DFT results

Task: estimate the DFT (PBE) result for Y3Sc4N7 [C2/m] (-3.6% biaxial strain in the (001) plane).
Answer: average volume per atom 12.3 Å3/atom

Q: What does DFT (PBEsol) give for monoclinic Ru3NiSi4 [Pm] (-1.2% biaxial strain in the (100) plane)?
A: The longest Ru–neighbour distance in the first coordination sphere is 2.464 Å and the out-of-plane strain normal to (100) is 1.016 %.

Task: estimate the rSCAN result for Ga2AsSb [P3m1] (+1% biaxial strain in the (0001) plane) (remark: doubtful: it includes the strain energy of another functional's geometry).
Answer: E_strain 8.352 meV/atom

Task: estimate the DFT (PBE) result for ZrGeSi2O8 [R3m].
Answer: direction-averaged hole mass m_h (harmonic mean) 1.880 m_e